According to HSE06 on r2SCAN+rVV10 geometries, Y substituting for Hf at the 180° domain wall on (010) in ferroelectric orthorhombic (Pca2_1) HfO2 (with the tetragonal pattern reversed and the polar layers in register, which is locally Pbca, at +1% biaxial strain across the polar axis, charge -1, defect at (0, 0, 0) of the non-polar parent's cell, one defect per 53 Å² of wall, wall moving with oxygen crossing the cation plane) (remark: not checked against measurements) has a ΔE‡ for motion of the undefected domain wall, same area of wall of 0.973 eV.